Calculated properties

Q: What does B3LYP-D4/C-PCM give for the second transition state in the aqueous cleavage of the Hf-O bond of Hf(OH)3-OAl(OH)2(H2O) (a cluster model of doped or mixed HfO2) by H2O2 (keeping its O-O bond) (3 further explicit waters, etchant at 1 mol/L, a path on which the metal first binds the new group; at this point: H transfer)?
A: The Hf–O_LG distance (LG: leaving group) is 2.223 Å and the modulus of the imaginary frequency ωi is 401 cm⁻¹.

Q: What does ωB97X-D3(BJ) give for the gas-phase reaction Hf(N(CH3)2)3Cp + SiH3OH → Hf(N(CH3)2)2(OSiH3)Cp + HN(CH3)2 (second reactant: a molecular model of a lone silanol, in its smallest model; surface modeled: silica)?
A: The interatomic distance R(Hf-O) of the newly created bond in the first product is 1.99 Å, the first-product Mayer bond order for the newly created Hf–O bond is 0.92, the charge on Hf in the first product from Hirshfeld population analysis is 0.66 e, the r_H–N (new bond in product 2) is 1.01 Å and the second-product Mayer bond order for the newly created H–N bond is 0.98.

Q: What does ωB97X-D3(BJ) give for the product complex of the gas-phase reaction Hf(CH3O)3Cp + SiH3OH → Hf(OSiH3)(CH3O)2Cp + CH3OH (singlet; second reactant: a molecular model of a lone silanol, in its smallest model; surface modeled: silica)?
A: The length of the Hf–O bond that is cleaved in the reaction is 2.40 Å, the Mayer bond index of the Hf-O bond that the reaction cleaves is 0.34, the length of the H–O bond that is cleaved in the reaction is 3.31 Å, the Mayer bond index of the H-O bond that the reaction cleaves is 0.00, the Hf–O distance (bond formed in the reaction) is 2.01 Å and the hafnium-oxygen bond order from Mayer analysis for the bond that the reaction forms is 0.84.

Q: What does ωB97X-D3(BJ) give for the gas-phase reaction Hf(CH3O)(MeCp)2(CH3) + SiH3OH → Hf(OSiH3)(MeCp)2(CH3) + CH3OH (second reactant: a molecular model of a lone silanol, in its smallest model; surface modeled: silica)?
A: The interatomic distance R(Hf-O) of the newly created bond in the first product is 1.98 Å, the first-product Mayer bond order for the newly created Hf–O bond is 0.91, the charge on Hf in the first product from Hirshfeld population analysis is 0.58 e, the r_H–O (new bond in product 2) is 0.96 Å and the second-product Mayer bond order for the newly created H–O bond is 0.98.

Q: What does B3LYP-D4/C-PCM give for the first transition state in the aqueous cleavage of the Hf-O bond of Hf(OH)3-OSi(OH)3 (a cluster model of a silicate of Hf) by HF2⁻ (3 further explicit waters, etchant at 1 mol/L, a path on which the metal first binds the new group; at this point: Hf-F forms)?
A: The Hf–O_LG distance (LG: leaving group) is 2.037 Å, the modulus of the imaginary frequency ωi is 108 cm⁻¹, the interatomic distance r(Hf-F) for the developing bond is 2.872 Å and the entering group–reaction centre–leaving group angle is 77 deg.

Task: estimate the B3LYP-D4/C-PCM result for the second transition state in the aqueous cleavage of the Hf-O bond of Hf(OH)3-OY(OH)2(H2O) (a cluster model of doped or mixed HfO2) by F⁻ (3 further explicit waters, etchant at 1 mol/L, a path on which the metal first binds the new group; at this point: Hf-O breaks).
Answer: Hf–O_LG distance (LG: leaving group) 3.302 Å and modulus of the imaginary frequency ωi 101 cm⁻¹

Task: estimate the ωB97X-D3(BJ) result for the gas-phase reaction Hf(CH3O)3Cp + Si(OH)2(OSiH3)2 → Hf(OSi(OH)(OSiH3)2)(CH3O)2Cp + CH3OH (second reactant: a molecular model of a geminal silanol; surface modeled: silica).
Answer: interatomic distance R(Hf-O) of the newly created bond in the first product 1.99 Å, first-product Mayer bond order for the newly created Hf–O bond 0.85, charge on Hf in the first product from Hirshfeld population analysis 0.75 e, r_H–O (new bond in product 2) 0.96 Å and second-product Mayer bond order for the newly created H–O bond 0.98

Q: What does ωB97X-D3(BJ) give for gaseous HfOF2⁻ (doublet, anion of: difluorooxohafnium)?
A: The interatomic distance d(Hf-O) is 1.794 Å, the center-to-ligand Hf-F separation is 1.983 Å, the fluorine–hafnium–fluorine angle is 112 deg and the θ(F–Hf–O) is 112 deg.

Q: What does ωB97X-D3(BJ) give for the gas-phase reaction HfCp2Cl2 + SiF(OH)(OSiH3)2 → Hf(OSiF(OSiH3)2)CpCl2 + CpH (second reactant: a molecular model of a silanol beside a fluoride; surface modeled: silica)?
A: The interatomic distance R(Hf-O) of the newly created bond in the first product is 1.95 Å, the first-product Mayer bond order for the newly created Hf–O bond is 0.96, the charge on Hf in the first product from Hirshfeld population analysis is 0.64 e, the r_H–C (new bond in product 2) is 1.11 Å and the second-product Mayer bond order for the newly created H–C bond is 0.92.

Q: What does ωB97X-D3(BJ) give for the product complex of the gas-phase reaction Hf(CH3O)3Cp + Si(OH)2(OSiH3)2 → Hf(OSi(OH)(OSiH3)2)(CH3O)2Cp + CH3OH (singlet; second reactant: a molecular model of a geminal silanol; surface modeled: silica)?
A: The length of the Hf–O bond that is cleaved in the reaction is 2.39 Å, the Mayer bond index of the Hf-O bond that the reaction cleaves is 0.36, the length of the H–O bond that is cleaved in the reaction is 3.33 Å, the Mayer bond index of the H-O bond that the reaction cleaves is 0.00, the Hf–O distance (bond formed in the reaction) is 2.00 Å and the hafnium-oxygen bond order from Mayer analysis for the bond that the reaction forms is 0.84.

Task: estimate the B3LYP-D4/C-PCM result for the first intermediate in the aqueous cleavage of the Hf-O bond of Hf(OH)3-OSi(OH)3 (a cluster model of a silicate of Hf) by HF with H3O⁺ (3 further explicit waters, etchant at 1 mol/L, its parts already together, a path on which the metal first binds the new group; at this point: with the bond whole and a new group other than water on the metal).
Answer: Hf–O_LG distance (LG: leaving group) 2.000 Å, length of the new Hf-F bond 1.983 Å and ∠(new bond, bond to LG) 96 deg

Task: estimate the ωB97X-D3(BJ) result for the gas-phase reaction Hf(MeCp)2(CH3)2 + B(OH)(OSiH3)2 → Hf(OB(OSiH3)2)(MeCp)(CH3)2 + MeCpH (second reactant: a molecular model of boron's hydroxyl; surface modeled: silica; MeCpH: 1-methylcyclopentadiene).
Answer: interatomic distance R(Hf-O) of the newly created bond in the first product 1.96 Å, first-product Mayer bond order for the newly created Hf–O bond 0.90, charge on Hf in the first product from Hirshfeld population analysis 0.68 e, r_H–C (new bond in product 2) 1.11 Å and second-product Mayer bond order for the newly created H–C bond 0.92

Q: What does ωB97X-D3(BJ) give for the gas-phase reaction Hf(CH3)2Cp2 + Si(OH)(NH2)3 → Hf(OSi(NH2)3)(CH3)Cp2 + CH4 (second reactant: a molecular model of a silanol on nitride; surface modeled: silicon nitride)?
A: The interatomic distance R(Hf-O) of the newly created bond in the first product is 1.96 Å, the first-product Mayer bond order for the newly created Hf–O bond is 0.98, the charge on Hf in the first product from Hirshfeld population analysis is 0.59 e, the r_H–C (new bond in product 2) is 1.10 Å and the second-product Mayer bond order for the newly created H–C bond is 1.00.

Task: estimate the ωB97X-D3(BJ) result for the transition state of the gas-phase reaction Hf(CH3O)(MeCp)2(CH3) + C6H5OH → Hf(OC6H5)(MeCp)2(CH3) + CH3OH (singlet path; second reactant: a molecular model of a phenolic hydroxyl; surface modeled: an oxidised carbon mask, or a resist).
Answer: Hf-O distance (breaking bond) 2.18 Å, MBO of the breaking Hf–O bond 0.59, H-O distance (breaking bond) 1.20 Å, MBO of the breaking H–O bond 0.44, Hf···O separation in the nascent bond 2.41 Å and Mayer bond order (MBO) of the Hf–O bond being formed 0.41

Q: What does ωB97X-D3(BJ) give for the gas-phase reaction HfCp2Cl2 + Si(OH)(NH2)3 → Hf(OSi(NH2)3)CpCl2 + CpH (second reactant: a molecular model of a silanol on nitride; surface modeled: silicon nitride)?
A: The interatomic distance R(Hf-O) of the newly created bond in the first product is 1.92 Å, the first-product Mayer bond order for the newly created Hf–O bond is 1.09, the charge on Hf in the first product from Hirshfeld population analysis is 0.64 e, the r_H–C (new bond in product 2) is 1.11 Å and the second-product Mayer bond order for the newly created H–C bond is 0.92.

Q: What does B3LYP-D4/C-PCM give for transition state 1 of the Hf(OH)3-OHf(OH)3 + HF2⁻ reaction in water (Hf–O scission, cluster model of HfO2) (1 further explicit water, etchant at 1 mol/L, a path on which the metal first binds the new group; at this point: Hf-F forms)?
A: The Hf–O_LG distance (LG: leaving group) is 1.960 Å, the modulus of the imaginary frequency ωi is 92 cm⁻¹, the interatomic distance r(Hf-F) for the developing bond is 3.071 Å and the entering group–reaction centre–leaving group angle is 80 deg.